Simulation summary

Task: estimate the r2SCAN+rVV10 result for the reaction AlMe3 → AlMe2* + Me* (AlMe3 = trimethylaluminium) at a full inhibitor layer of butanethiol (bound by BuSH → C4H9S* + ½ H2; 5.7 per nm²) on pristine Ru(0001) (1.57 nm² cell) (remark: not checked against measurements; the inhibitors move aside, over an unknown barrier).
Answer: reaction energy (from the separated reactants to the adsorbed products) 0.08 eV